{"compound": "aqueous cleavage of the Si-O bond of Si(CH3)-O at a corner of the cage Si4O6, whose other corners bear H (a cluster model of a low-k organosilicate) by OH⁻", "system": "microsolvated by 3 extra waters, 1 mol/L etchant, associative route", "method": "ωB97M-V/C-PCM//B3LYP-D4", "remark": "this method missed its lab check; the change with temperature is unreliable", "base-10 logarithm of the per-bond Eyring rate in s⁻¹ at 80 °C and an etchant concentration of 1 mol L⁻¹": 3.4}
{"compound": "gas-phase reaction Al(N(CH3)2)I2 → AlHI2 + CH3NCH2", "method": "transition-state theory on CCSD(T)//PBE0-D3(BJ) with Lindemann falloff", "remark": "the same calculation in ωB97M-V missed its lab check on main-group rates; the saddle lies below the separated products", "log10 of the rate coefficient in s⁻¹ at 300 °C with N₂ as bath gas at 100 Pa": -1.9}
{"compound": "the gas-phase silylation AlH(CH3)2 + SiH4 → Al(SiH3)(CH3)2 + H2", "method": "PW6B95-D3(BJ)//ωB97X-D3(BJ)", "remark": "not checked against measurements", "298 K activation enthalpy for the singlet channel measured from the separated-reactant asymptote [kJ/mol]": 93.0}
{"compound": "a-In-Zn-O (cation ratio In:Zn = 5:1)", "system": "O atom (bonded to 3 In; 3.55 Å from the defect) at interstitial H (charge +1; as a hydroxyl; nearest metals In at 2.4 Å, Zn at 2.5 Å, In at 2.6 Å, Zn at 2.9 Å and In at 3.2 Å)", "method": "r²SCAN", "remark": "not checked against measurements; a learned potential made the glass; without the cell's charged background, about 0.2 eV higher per unit of positive charge; with the core hole its sign may differ", "initial-state ΔBE(O 1s) vs. the O mean in the defect-free film [eV]": -0.35, "O 1s BE shift (initial state only, same atom, defective minus pristine) [eV]": 0.15}